Calculated properties

1. Al1 As1 La1 P1 [Cm]: SCAN+rVV10 energy of formation -0.95 eV per atom
2. Ga7 Ti1 [Fm$\bar{3}$m], +0.5% biaxial strain in the (001) plane: DFT (PBEsol) volume 16.6 Å³ per atom
3. Ir2 Mn1 Sn4 [R$\bar{3}$m]: hybrid DFT (HSE06) (remark: not the ground state; doubtful: it relaxed to a cell whose proportions differ from the given one's by over 8%) net moment 0.58 μB per atom
4. C4 Cl3 Co1 O4 Si1 [R3]: r²SCAN+D3(BJ) elastic constant C33 24.26 GPa, elastic constant C44 4.58 GPa, Poisson's ratio (Hill average) 0.317
5. Fe4 Ga1 Ir2 Sn1 [P$\bar{4}$m2], on the lattice of Fe4Ir2GaGe: DFT (PBEsol) density of states within about 0.2 eV of the Fermi level 0.478 states/eV per atom, spin polarisation near the Fermi level -27.66 %, shear modulus (Hill average) 79.67 GPa, Young's modulus (Hill average) 218.7 GPa, elastic constant C11 436.3 GPa, elastic constant C12 152.2 GPa
6. B6 Mn1 V1 [Cm]: MACE-MPA-0 (machine-learned potential) volume 7.5 Å³ per atom
7. Cu2 Fe1 Zn1 [P4/mmm]: DFT (PBEsol) (remark: doubtful) Poisson's ratio (Hill average) 0.314, longitudinal speed of sound in a polycrystal 5.245 km/s, transverse speed of sound in a polycrystal 2.730 km/s, elastic Debye temperature 399.9 K
8. calcite-type FeBO3 [R-3c], +1% uniaxial strain along [0001]: DFT (r2SCAN) net moment 0.00 μB per atom